Simulation summary

tetragonal TaPd<sub>9</sub>Ga<sub>2</sub> intermetallic in I4/mmm (I4/mmm order with 67% unlike pairs) was studied in GGA-PBEsol, where its density of states within about 0.4 eV of the Fermi level equals 0.459 states/eV per atom, its highest zone-centre vibration of the computed cell equals 254.9 cm⁻¹ and its energy relative to the P4/mmm order equals 19.91 meV/atom.